Calculated properties

Calculations on the reaction Al(CH3CH(CH2)CH3)3* → Al(CH3CH(CH2)CH3)2* + CH3CH(CH2)CH3* on Al-terminated θ-CuAl2(001) precovered with 1.6 CH3CH(CH2)CH3 per nm² (in-plane cell area 1.83 nm²) with harmonic transition-state theory on RPBE//rev-vdW-DF2 (remark: counts from the reactant's rearranged layer; the top may be too high, as its layer is in a higher form than the reactant's; no saddle, as the path falls straight to the products; may be too fast, as any rise to the separated fragments isn't counted) yield a log10 of the reactive sticking coefficient at 300 °C, neglecting site blocking by the layer of -16.1. Calculations on the reaction Rh(C2H4)2(Cp)* → Rh(C2H4)(Cp)* + C2H4* on Rh(111) precovered with 1.9 (Cp) per nm² (in-plane cell area 1.57 nm²) with harmonic transition-state theory on optB88-vdW//rev-vdW-DF2 (remark: the same calculation in rev-vdW-DF2 missed its lab check on clean surfaces' barriers; any barrier to entering the layer is left out; only an estimate, as no saddle converged; may be too fast, as any rise to the separated fragments isn't counted) yield a log10 of the reactive sticking coefficient at 300 °C, neglecting site blocking by the layer of -1.8. Calculations on the reaction Ru(EtCp)2* → Ru(EtCp)* + (EtCp)* on Ru(0001) precovered with 10.1 H per nm² (in-plane cell area 1.59 nm²) with harmonic transition-state theory on RPBE//rev-vdW-DF2 (remark: the search may have missed a lower arrangement of the layer; any barrier to entering the layer is left out; DFT didn't follow the whole path; may be too fast, as any rise to the separated fragments isn't counted) yield a log10 of the reactive sticking coefficient at 300 °C, neglecting site blocking by the layer of -27.0. With harmonic transition-state theory on rev-vdW-DF2, we obtain for *MoO$_2$Br$_2$ → *MoOBr$_2$ + *O on Mo(110) predosed with silicon to 10.7 atoms nm⁻² (in-plane cell area 1.12 nm²) (remark: this method missed its lab check on clean surfaces' barriers; the barrier may be far too high, as the path may not begin at the reactant's lowest pose; only an estimate, as no saddle converged; may be too fast, as any rise to the separated fragments isn't counted) a log10 of the reactive sticking coefficient at 300 °C of 0.0. With harmonic transition-state theory on r2SCAN+rVV10//rev-vdW-DF2, we obtain for O$_2$(ads) → 2 O(ads) on Ir(111) with 9.7 preadsorbed O atoms per nm² (in-plane cell area 1.03 nm²) (remark: the same calculation in rev-vdW-DF2 missed its lab check on clean surfaces' barriers; the barrier may be too high, as the path starts above the reactants' lowest state; the layer rearranges into a higher form than its reference, and a lower one may exist; the search may have missed a lower arrangement of the layer; any barrier to entering the layer is left out) a log10 of the reactive sticking coefficient at 300 °C, neglecting site blocking by the layer of -3.3. Calculations on the reaction SiCl4* → SiCl3* + Cl* on Si-terminated tetragonal MoSi2(112) precovered with 7.3 N per nm² (1.24 nm² cell) with harmonic transition-state theory on optB88-vdW//rev-vdW-DF2 (remark: the same calculation in rev-vdW-DF2 missed its lab check on clean surfaces' barriers; the layer has a lower arrangement that the search missed; the surface itself rearranges; may include a further rebuilding of the surface) yield a log10 of the reactive sticking coefficient at 300 °C, neglecting site blocking by the layer of -4.3. With harmonic transition-state theory on RPBE//rev-vdW-DF2, we obtain for the reaction Al(C2H5)3* → Al(C2H5)2* + C2H5* on Al-terminated RuAl(100) precovered with 15.8 O per nm² (1.07 nm² cell) (remark: the surface itself rearranges; may include a further rebuilding of the surface; may be too fast, as any rise to the separated fragments isn't counted) a log10 of the reactive sticking coefficient at 300 °C, neglecting site blocking by the layer of -1.8. Calculations on the reaction H2O* → OH* + H* on Si-terminated CoSi2(111) precovered with 5.4 SiCl per nm² (in-plane cell area 1.12 nm²) with harmonic transition-state theory on RPBE//rev-vdW-DF2 (remark: any barrier to entering the layer is left out) yield a log10 of the reactive sticking coefficient at 300 °C, neglecting site blocking by the layer of -6.0. Calculations on the reaction Al(CH3CH(CH2)CH3)3* → Al(CH3CH(CH2)CH3)2* + CH3CH(CH2)CH3* on Al/Ni-terminated NiAl(110) precovered with 3.0 (Cp) per nm² (in-plane cell area 1.64 nm²) with harmonic transition-state theory on optB88-vdW//rev-vdW-DF2 (remark: the same calculation in rev-vdW-DF2 missed its lab check on clean surfaces' barriers; the barrier may be too high, as the path starts above the reactants' lowest state; the saddle has no imaginary mode on a rigid slab; may be too fast, as any rise to the separated fragments isn't counted) yield a log10 of the reactive sticking coefficient at 300 °C, neglecting site blocking by the layer of -11.4. With harmonic transition-state theory on RPBE//rev-vdW-DF2, we obtain for the dissociation of SiH$_4$* into SiH$_3$* and H* on the Si-terminated C54 TiSi$_2$(111) surface precovered with 10.3 Cl atoms/nm² (in-plane cell area 1.36 nm²) (remark: the layer has a lower arrangement that the search missed; the surface itself rearranges; counts from the reactant's rearranged layer; the top may be too high, as its layer is in a higher form than the reactant's; may include a further rebuilding of the surface) a log10 of the reactive sticking coefficient at 300 °C, neglecting site blocking by the layer of -21.1. Calculations on the reaction SiH3OC(CH3)(CHC(CH3)(O))* → SiH2OC(CH3)(CHC(CH3)(O))* + H* on Sc/Si-terminated ScSi(010) (axes c < a < b) with harmonic transition-state theory on r2SCAN+rVV10//rev-vdW-DF2 (remark: the same calculation in rev-vdW-DF2 missed its lab check on barriers; it probably has a faster way to split) yield a log10 of the reactive sticking coefficient at 300 °C of 0.0. With harmonic transition-state theory on rev-vdW-DF2, we obtain for the reaction AlClI2* → AlI2* + Cl* on Al/Rh-terminated RhAl(110) (remark: this method missed its lab check on barriers; the saddle has no imaginary mode on a rigid slab) a log10 of the reactive sticking coefficient at 300 °C of 0.0. With harmonic transition-state theory on rev-vdW-DF2, we obtain for the reaction Co(CO)3(NO)* → Co(CO)3* + NO* on Co/Si-terminated CoSi(100) precovered with 6.8 Cl per nm² (1.17 nm² cell) (remark: this method missed its lab check on clean surfaces' barriers; the surface itself rearranges; the layer rearranges into a higher form than its reference, and a lower one may exist; may be too fast, as any rise to the separated fragments isn't counted) a log10 of the reactive sticking coefficient at 300 °C, neglecting site blocking by the layer of -6.8. With harmonic transition-state theory on RPBE//rev-vdW-DF2, we obtain for the reaction NbCp(CO)4* → Nb(cyclo[CCHCHCHCH])(CO)4* + H* on Si-terminated NbSi2(10-12) precovered with 15.6 Nb per nm² (in-plane cell area 2.05 nm²) (remark: the barrier may be too high, as the path starts above the reactants' lowest state; may be too fast, as any rise to the separated fragments isn't counted) a log10 of the reactive sticking coefficient at 300 °C of 0.0. Calculations on the reaction Ru(chd)(CO)3* → Ru(chd)(CO)2* + CO* on Ru/Si-terminated CsCl-type RuSi(110) precovered with 12.9 Si per nm² (1.7 nm² cell, chd: 1,3-cyclohexadiene) with harmonic transition-state theory on RPBE//rev-vdW-DF2 (remark: may be too fast, as any rise to the separated fragments isn't counted) yield a log10 of the reactive sticking coefficient at 300 °C of -24.6.